Computed values

HSE06 predicts that In-site Cr in zinc-blende indium phosphide (lowest-energy configuration for each charge state) has a defect level E(0/-1) − Ev, hydrostatic strain with ΔV/V₀ = -1.5% of 0.801 eV, a defect level E(0/-1) − Ev, hydrostatic strain with ΔV/V₀ = +1.5% of 0.755 eV, a defect level (0/-1) above Ev with -2% biaxial strain in the (001) plane, in the energetically preferred orientation of 0.774 eV, a defect level (0/-1) above Ev with +2% biaxial strain in the (001) plane, in the energetically preferred orientation of 0.578 eV, a (0/-1) charge transition level above the VBM at -1% strain under uniaxial stress along [110], most favorable defect orientation of 0.728 eV and a (0/-1) charge transition level above the VBM at +1% strain under uniaxial stress along [110], most favorable defect orientation of 0.756 eV.

LAK ΔSCF on r2SCAN geometries gives an N atom (bonded to 1 C at 1.42 Å and 4 Ti at 2.16 to 2.22 Å; bonded to the added C; in the electrode's outer plane) at C on O's site (1.0 Å outside the electrode's outer plane) in a stack of monoclinic HfO2(010) between TiN(001) electrodes with 7.5 more O per nm² (remark: atoms' shifts narrowly missed their lab check; one small model of the interface; includes a wider rearrangement of the stack; atoms move off their sites) a N 1s core-level shift relative to the same atom in the defect-free structure of 1.59 eV.

RPBE predicts that GaN [F-43m] (in tension along [110], other stresses relaxed) has a true stress at 15% tensile strain of 25.1 GPa, a true stress at 17.5% tensile strain of 26.9 GPa, a true stress at 20% tensile strain of 28.1 GPa, a true stress at 22.5% tensile strain of 28.8 GPa, a true stress at 25% tensile strain of 29.2 GPa and a true stress at 27.5% tensile strain of 29.2 GPa.

ωB97X-D3(BJ) gives gaseous Cu(C2H5)(dmap) (dmap: 1-dimethylamino-2-propoxide) a molecular dipole moment of 4.28 D.

PBEsol gives (Y,Ta)-codoped HfO2 in the non-polar Pbcn phase, with Y on 6.25% and Ta on 6.25% of cation sites (film constrained in plane to the (001) net of the polar phase, biaxially strained by -2%, own lowest-energy orientation, alloy modeled by one Hf28Y2Ta2O64 SQS) (remark: not checked against measurements) an energy difference from the polar Pca2_1 film, E − E_film(Pca2_1) of 24.6 meV per formula unit.

r2SCAN ΔSCF predicts that an O atom (neighbours Zn at 1.98 Å (which has 4 O), In at 2.19 Å (5 O), In at 2.30 Å (4 O), In at 2.34 Å (6 O); 3.65 Å from the defect) at an O vacancy (charge 0; the missing O was bonded to 2 In and 2 Zn; nearest metals Zn at 1.5 Å, In at 1.9 Å, In at 2.0 Å, Zn at 2.9 Å and Zn at 3.5 Å) in amorphous In-Ga-Zn-O (In:Ga:Zn = 5:1:3) (remark: not checked against measurements; a learned potential made the glass; the structure isn't a minimum in HSE06) has a XPS chemical shift ΔEb of the O 1s level relative to its mean in the defect-free film of -0.23 eV.

binary-encounter-Bethe (BEB) theory on G0W0 levels//ωB97X-D3(BJ) gives gaseous IrBr (name: iridium monobromide) (remark: not checked against measurements) an electron-impact TICS at 70 eV of 12.0 Å², an electron-impact TICS at 100 eV of 11.3 Å², an electron-impact TICS at 200 eV of 8.74 Å², an electron-impact TICS at 500 eV of 5.04 Å² and an electron-impact TICS at 1000 eV of 3.03 Å².

LC-ωPBE-D3(BJ)/SMD//B3LYP-D4 predicts that OH⁻ cleavage of the Si–H bond of SiH(NH2)2–H in water, a hydrogen-rich nitride or polysilazane cluster model (extra explicit waters: 3, etchant: 1 M, mechanism: associative) (remark: this method missed its lab check) has an activation free energy at 25 °C (largest rise from the reactants or any earlier minimum) of 62.2 kJ mol⁻¹ and a log10 of the reaction rate per bond in 1/s from the Eyring equation at 25 °C with 1 M etchant of 1.9.

r²SCAN predicts that an excess Ti atom in non-crystalline AlN (defect charge +3, energetically preferred site of each cell, arithmetic mean over cells) (remark: a learned potential made the glass; charge or spin leaves the guest in some cells) has a Bader partial charge of titanium of 1.78 e and a net spin moment of 1 μB.

r²SCAN predicts that an O atom (bonded to 4 In at 2.13 to 2.23 Å) in amorphous indium-zinc oxide (5:1 In:Zn) (non-defective cell, melt-quench realization 5) (remark: such values missed their lab check; a learned potential made the glass) has a nuclear quadrupole coupling constant C_Q of ¹⁷O of 2.08 MHz and an asymmetry parameter η of the electric field gradient tensor of 0.55.

r2SCAN molecular dynamics gives one impact of a neutral 15 eV Ar atom on dimerized Si(100) (2×1) with a single Br chemisorbed on every dimer atom (impact along the surface normal, aimed at 0.1 Å from the centre of the broadest gap between the top-lying atoms, b = 1.90 Å relative to Si 1.2 Å below the top and b = 0.15 Å relative to Si 2.5 Å below the top, slab at 0 K, depths from the host's highest atom, sign negative above it) (remark: the total energy wasn't well conserved; one trajectory, not a mean) a slab KE at t = 163.8 fs of 2.81 eV, a slab KE at t = 370.8 fs of 3.55 eV and a slab KE at t = 577.5 fs of 4.69 eV.

r²SCAN gives a Si dangling bond (backed by two Si and one Ge, a model of the Pb1 centre) with added H near the interface of SiO2 on Si0.75Ge0.25(001) strained to Si (1.0 Å into the Si0.75Ge0.25 from interface 1) (remark: one site in one model; a lower structure may be missing; the same calculation in HSE06 missed its lab check) a passivation reaction energy relative to H2 molecules, with the Fermi level at Si0.75Ge0.25 midgap (negative if exothermic) of -1.00 eV.

r2SCAN on HSE06 geometries predicts that a pair made of Hf-site Ba and O-site N in baddeleyite-type hafnium oxide (charge +2, spin 1/2, on the O site with 3 Hf at a mean 2.08 Å, about C1 symmetry, nucleus: O with 1 N at 1.34 Å, 2 Hf at 2.11 to 2.53 Å and 1 Ba at 2.46 Å, 1.34 Å from the atom with the most spin) has a nuclear quadrupole coupling constant of ¹⁷O of -12.5 MHz and a net unpaired spin inside the atomic Voronoi polyhedron of 0.140 electrons.

ωB97M-V/SMD//B3LYP-D4 predicts that the aqueous cleavage of the Ge-Ge bond of GeH3-GeH3 (a cluster model of germanium) by HF2⁻ with NH4⁺ (direct mechanism with no adduct intermediate, 3 additional explicit waters, preformed etchant complex at 1 mol/L) (remark: this method missed its lab check; ωB97M-V's barriers for Ge and SiGe are far above those from measured etch rates) has a gas-phase ΔEel part of the activation Gibbs energy at 25 °C of 181.3 kJ mol⁻¹, a solvation contribution to the Gibbs free energy of activation (implicit solvent, 25 °C) of -70.9 kJ mol⁻¹, a ZPE contribution to ΔG‡ at 25 °C of -7.8 kJ mol⁻¹, a thermal enthalpy contribution to the Gibbs free energy of activation at 25 °C of 4.7 kJ mol⁻¹ and an entropic contribution (−TΔS‡) to the Gibbs free energy of activation at 25 °C of 38.7 kJ mol⁻¹.

r2SCAN-D4//ωB97X-D3(BJ) predicts that the gas-phase ion-pair formation e⁻ + Cu(NMe2) → Cu⁻ + NMe2⁺ (rearranged) + e⁻ (remark: not checked against measurements) has an Eth (thermochemical, 0 K) of 6.64 eV.

ωB97X-D3(BJ) gives the pre-reaction complex of the gas-phase ligand exchange WH3Cl2 + BH3 → WH4Cl + BH2Cl (doublet state) (remark: a structure keeps a stray imaginary mode) a net spin population (α − β) on the first reactant moiety of 0.99.

r2SCAN+rVV10 gives Br-covered (15.3 per nm²) rearranged C54-TiSi2(001), starting from the bare surface (1.57 nm² surface cell) (remark: a lower structure may exist; a rebuilt layer, which a real surface needn't reach; from a provisional projection; r2SCAN+rVV10's magnetism here may be an artefact) an average ICOHP of the intact Si–Si back bonds before surface modification, for a lifted surface Si that binds 2 added Br of -5.11 eV and an average back-bond ICOHP after modification (intact bonds to Si only, lifted surface Si coordinated to 2 added Br) of -5.17 eV.

G0W0@ωB97X-D3(BJ)//ωB97X-D3(BJ) gives gaseous Mo(CO)4(CNMe) (name: tetracarbonyl(methyl isocyanide)molybdenum) (remark: not checked against measurements) a vertical ionization energy from occupied level 7 (counted from the HOMO, degenerate levels as one) of 14.3 eV, a vertical ionization energy from occupied level 8 (counted from the HOMO, degenerate levels as one) of 14.5 eV, a vertical ionization energy from occupied level 9 (counted from the HOMO, degenerate levels as one) of 14.8 eV, a vertical ionization energy from occupied level 10 (counted from the HOMO, degenerate levels as one) of 15.3 eV, a vertical ionization energy from occupied level 11 (counted from the HOMO, degenerate levels as one) of 16.9 eV and a vertical ionization energy from occupied level 12 (counted from the HOMO, degenerate levels as one) of 17.5 eV.

ωB97M-V/SMD//B3LYP-D4 predicts that TS1 for aqueous acid hydrolysis of the Si-N bond in the silicon nitride cluster Si(NH2)2(OH)-NHSiH3 with H3O⁺ (2 further explicit waters, etchant at 1 mol/L, associative path; at this point: Si-O forms) has a Si-N WBO (bond to leaving group) of 0.80, a central Si atomic charge (IAO) of 1.81 e, an IAO charge q(N) of the leaving atom of -1.20 e and a Wiberg bond order (WBO) of the forming silicon–oxygen bond of 0.16.

r²SCAN gives H in an interstitial position in A-type lanthanum oxide (charge -1, D3d symmetry, local vibrational mode: the 3rd highest of 3, mostly of atoms other than the defect's H) (remark: its lab check passed, but had no case like this; may lie within the host's longitudinal optical band) a harmonic frequency of 562 1/cm and an ω_harm (70-site cell, 1 k-point) of 570 1/cm.

HISS gives O vacancy with 2 added H atoms near the amorphous La2O3/amorphous HfO2 interface (in the amorphous HfO2, 0.5 Å away from interface 1) (remark: one site in one model; a metastable level in HSE06; the passivant doesn't stay bonded at the defect; includes a wider rearrangement of the stack; its depth differs with its charge; the same calculation in HSE06 missed its lab check) a defect level (+4/+3) above EV of a-La2O3 of 3.98 eV and a defect level (+3/+2) above EV of a-La2O3 of 1.55 eV.

a mean-field microkinetic model on optB88-vdW//rev-vdW-DF2 (worse than guessing on published processes) gives thermal ALD of cobalt films on Co(0001) from CoCl2, with (CH3)3CNH2 as the second reactant (doses: 10 Pa for 2 s then 100 Pa for 10 s, with 5 s purges) (remark: this model missed its lab check; growth may be false or begin too cold, as the functionals may put it too far downhill; no growth of Co, with solid CoCl2 favoured) a net Co atom uptake per ALD cycle at 100 °C of 0.00 atoms/nm² and a net Co atom uptake per ALD cycle at 200 °C of 0.00 atoms/nm².

binary-encounter-Bethe (BEB) theory on G0W0 levels//ωB97X-D3(BJ) predicts that gaseous Me2S (name: dimethyl sulfide) (remark: not checked against measurements) has an incident electron energy at maximum ionization cross section of 67 eV.

PBEsol on HSE06 geometries predicts that an O vacancy (charge 0; 4.3 Å into the amorphous SiO2 from the interface at the C face (000-1) of 4H-SiC; nearest its centre are Si at 1.3 Å, Si at 1.4 Å and O at 2.3 Å) in a stack of SiO2 (nitrided) on SiC (4H polytype, polar planes) (remark: atoms' shifts narrowly missed their lab check; one small model of the interface) has an initial-state contribution to the defect-induced Si 2p binding-energy shift of an atom 3.6 Å from the defect's center of 0.04 eV, an initial-state contribution to the defect-induced O 1s binding-energy shift of an atom 3.7 Å from the defect's center of 0.03 eV and a mean initial-state Si 2p core-level shift (CLS) in binding energy due to the defect for 2 atoms at 3.7 Å from its centre of 0.01 eV.

transition-state theory on PBEsol with r2SCAN+rVV10's prefactor gives a single Cu adatom at an A-type step on Cu(111) with Sn in every other edge site (remark: the same calculation in r2SCAN+rVV10 missed its lab check on barriers; the adatom is metastable, as it's lower once it enters or rearranges the surface; the added element's arrangement is assumed; the prefactor is assumed, and may be tenfold off) an exchange rate per path for step descent at 25 °C of 2.3e+09 s⁻¹, an exchange rate per path for step descent at 100 °C of 1e+10 s⁻¹, an exchange rate per path for step descent at 250 °C of 5.2e+10 s⁻¹ and an exchange rate per path for step descent at 400 °C of 1.3e+11 s⁻¹.

PBEsol predicts that niobium nitride (NbN) [Fm-3m, No. 225] (compressed along the [110] axis, cell otherwise free to relax) (remark: in r2SCAN the structure is unstable, or nearly so, even before it's strained) has a compressive true stress σ_true at 0.8% compressive strain of 1.97 GPa, a compressive true stress σ_true at 2% compressive strain of 5.58 GPa, a compressive true stress σ_true at 4% compressive strain of 12.2 GPa, a compressive true stress σ_true at 5% compressive strain of 14.8 GPa, a compressive true stress σ_true at 6% compressive strain of 16.9 GPa and a compressive true stress σ_true at 6.5% compressive strain of 17.3 GPa.

HSE06 gives Ga-site Nb in 3C-gallium phosphide (spin magnetic moments of 1 and 2 μB in charge states +1 and 0, respectively) a configuration coordinate displacement ΔQ for the +1/0 transition of 1.14 amu^½ Å and a max. atomic displacement, +1/0 of 0.04 angstrom.

PBEsol on r2SCAN geometries predicts that Pt-site Sb in platinum dialuminide (PtAl2) [Fm-3m, No. 225] (chemical potentials bounded by the elemental phases or spontaneous vacancy formation, competing compounds not considered) (remark: not checked against measurements) has a Sb impurity formation energy in the Pt-rich limit, referenced to bulk Sb of 2.36 eV and a Sb impurity formation energy in the Al-rich limit, referenced to bulk Sb of -0.24 eV.

HSE06 on r2SCAN geometries predicts that a Ga atom (bonded to 4 O at 1.83 to 1.86 Å) in amorphous gallium-zinc oxide (2:1 Ga:Zn) (non-defective cell, melt-quench realization 4) (remark: such values missed their lab check; a learned potential made the glass) has a ⁷¹Ga quadrupolar coupling constant C_Q of -13.1 MHz.

LAK on r2SCAN geometries gives an O atom (bonded to 2 Ga and 2 Zn; 3.12 Å from the defect) at an O vacancy (charge 0; the missing O was bonded to 2 Ga and 2 Zn; nearest metals Ga at 1.5 Å, Zn at 1.5 Å, Ga at 1.9 Å, Zn at 2.9 Å and Ga at 3.5 Å) in amorphous gallium-zinc oxide (1:2 Ga:Zn) (remark: such values missed their lab check; a learned potential made the glass) a nuclear quadrupole coupling constant C_Q of ¹⁷O of -2.02 MHz.

r2SCAN+rVV10 predicts that a slab model of the antipolar orthorhombic Pbca ZrO2 (001) surface (free-standing, 6 cation layers) (indexed on a 10.1 × 5.3 × 5.1 Å cell, clean surfaces, 1 Al substituting for Zr and 1 interstitial H per 53 Å² cell, dopants in the surface cation layer) (remark: this method missed its lab check; includes a lasting rearrangement of the host with the dopants in the middle; includes a rearrangement of a face with the dopants in the middle) has an energy change on moving Al from the slab center to the given site (negative if downhill) of -1.764 eV per Al.

transition-state theory on HSE06-D3(BJ)//r2SCAN+rVV10 with a ωB97M-V cluster correction gives the etch step (*N)2(*NH)SiH + H2O(g) → (*N)(*NH)SiH(OH) + *NH (H2O breaking the Si-N back bond (to *N)) on β-Si3N4(0001) with 6.0 Si-H and 6.0 NH per nm² (1.50 nm² surface cell) (remark: r2SCAN+rVV10 missed its lab check on barriers) a log10 of the forward rate per vacant site (s⁻¹) from the gas at a reactant partial pressure of 1 Torr and 25 °C of -17.7, a log10 of the forward rate per vacant site (s⁻¹) from the gas at a reactant partial pressure of 1 Torr and 250 °C of -9.4, a log10 of the forward rate per vacant site (s⁻¹) from the gas at a reactant partial pressure of 1 Torr and 600 °C of -4.8, a log10 of the rate constant in s⁻¹ for reaction from the adsorbed state at 25 °C of -12.8, a log10 of the rate constant in s⁻¹ for reaction from the adsorbed state at 250 °C of -2.3 and a log10 of the rate constant in s⁻¹ for reaction from the adsorbed state at 600 °C of 3.3.